Computed values

hybrid DFT (HSE06) gives AgAl$_{3}$(BO$_{3}$)$_{4}$ (R32) a computed direct gap E$_{g}$^dir of 0.32 eV. DFT (r2SCAN) predicts that Ag4CuPd3O8 (C2/m) has a magnetic moment per atom of 0.03 μ_B/atom. r2SCAN+rVV10 predicts that Rb$_{2}$PbSnCl$_{6}$ (P2$_{1}$/c) has a conduction-band effective mass of 0.50 m₀. r2SCAN+rVV10 gives RbKPtS$_{2}$ (Imm2) an E$_{f}$ of -1.10 eV atom⁻¹. hybrid DFT (HSE06) gives AgPtSbO$_{6}$ (P-31c) a computed direct gap E$_{g}$^dir of 0.61 eV. DFT (r2SCAN) predicts that ScNb$_{2}$Ru$_{5}$B$_{2}$ (Cmmm) has an average interband ε₂ between 800 and 2500 nm of 18. DFT (r2SCAN) predicts that La$_{3}$WO$_{6}$Cl$_{3}$ (P6$_{3}$/m) has a valence-band hole effective mass within the ab plane of 15 m₀ and a c-axis hole mass m$_{h}$,c of 0.96 m₀. DFT (r2SCAN) predicts that WCoNiRu (Pmmm) has a plasma frequency ω$_{p}$ of 3.98 eV, an rms Fermi velocity ⟨v_F²⟩^(1/2) of 3.92 ×10⁵ m/s, a λ × ρ$_{0}$ of 13.8 ×10⁻¹⁶ Ω m², a minimum plasma energy ħω_p of 3.60 eV, a largest principal plasma frequency of 4.52 eV and a product of bulk resistivity and mean free path (ρ$_{0λ}$) along the optimal axis of 10.6 ×10⁻¹⁶ Ω m². DFT (r2SCAN) predicts that Ca3RhGa3Ge2 (P-62m) has a n(Ge 4s) per atom summed over filled states of 1.5, a band center ε_4s − E$_{F}$ of occupied Ge states of -8.16 eV, a n(Ge 4p) per atom summed over filled states of 3.5 and a band center ε_4p − E$_{F}$ of occupied Ge states of -2.02 eV. r2SCAN+U gives Cs$_{3}$U$_{2}$SCl$_{10}$ (I4/mmm) a saturation magnetic polarisation J$_{s}$ of 0.059 T. r2SCAN+rVV10 gives Cs2SiTe2Se (C2/m) a mean Bader effective charge Q$_{B}$ of Cs of 0.79 e, a mean Bader effective charge Q$_{B}$ of Si of 1.45 e, a mean Bader effective charge Q$_{B}$ of Te of -0.91 e and a mean Bader effective charge Q$_{B}$ of Se of -1.20 e. DFT (r2SCAN) predicts that NiPt5 (C2/m) has an elastic modulus c$_{11}$ of 351 GPa, an elastic modulus c$_{12}$ of 201 GPa, an elastic modulus c$_{13}$ of 187 GPa, an elastic modulus c$_{22}$ of 352 GPa, an elastic modulus c$_{23}$ of 186 GPa and an elastic modulus c$_{33}$ of 383 GPa.